r2SCAN run on PtPd₃ (space group R3̄m) finished: lowest zone-center optical phonon frequency (negative if imaginary) = 54.53 cm^-1
PET-OMat-S (machine-learned potential) run on TiCrRu5Ir (space group Amm2) finished: G_Hill = 122.6 GPa, Young's modulus (Voigt–Reuss–Hill average) = 315.6 GPa, largest normal-mode wavenumber at the simulation cell's Brillouin-zone center = 226.2 cm^-1, energy of mixing ΔE_mix (reference states: TiCrIr₆ and TiCrRu₆, both in space group P4/mmm) = -15.02 meV per atom, Poisson's ratio from the Hill-averaged bulk and shear moduli = 0.287, polycrystalline longitudinal sound velocity = 5.876 km s⁻¹
r2SCAN+D3(BJ)-ATM run on Sc₂O (space group Fddd) finished: cell volume per atom = 15.3 Å3/atom
PET-OMat-S (machine-learned potential) run on chalcopyrite BeSiN2 (space group I-42d), +1.5% biaxial strain in the (100) plane, other dimensions held finished: E_strained − E_unstrained = 6.054 meV per atom, mean in-plane normal stress in the tension-positive convention = 7.420 GPa
PBEsol run on CdZn₂S₃ (space group Cc) finished: largest normal-mode wavenumber at the simulation cell's Brillouin-zone center = 328.6 cm^-1
PET-OMAD-S (machine-learned potential) run on Lu2TaNbSe8 (space group C2) finished: formation energy per atom = -0.97 eV per atom
HSE06 run on Mg₂PdGa₃ (space group Pmm2) finished: cell volume per atom = 17.6 Å3/atom
MACE-MPA-0 (machine-learned potential) run on Ti3Cu4Sn2 (space group P-62m) finished: cell volume per atom = 16.3 Å3/atom